First-principles data

According to r²SCAN, Ba2Ag4Sn5 (Immm) has a nearest-neighbour bond length d(Ag–Sn) of 2.83 Å and a nearest-neighbour bond length d(Ba–Ag) of 3.51 Å.